1. Ca2Mg3H10 [C2/m]: HSE calculated energy band gap 3.50 eV
2. RbPbIF2 [Cmcm]: HSE calculated energy band gap 4.23 eV
3. CaVSeO6 [P-31c]: HSE calculated energy band gap 2.82 eV
4. CsRbPtF6 [P-31c]: HSE calculated energy band gap 5.08 eV
5. AgPbPuSe3 [P2_1/m]: r²SCAN+rVV10 calculated energy band gap 0.45 eV
6. PbHfSi2O7 [C2]: HSE calculated energy band gap 4.94 eV
7. ordered Cs0.5Rb0.5AuHg [P-3m1]: r²SCAN calculated energy band gap 0.00 eV
8. Ba2RhTiO6 [Fm-3m]: HSE calculated energy band gap 0.00 eV
9. CuMg2WO6 [P1]: HSE calculated energy band gap 3.09 eV
10. Ba3Pt2Sn4 [C2/m]: r²SCAN calculated energy band gap 0.00 eV
11. HfPdSi [P-62m]: HSE calculated energy band gap 0.00 eV
12. VFe3Pt12 [P4/mmm]: r²SCAN calculated energy band gap 0.00 eV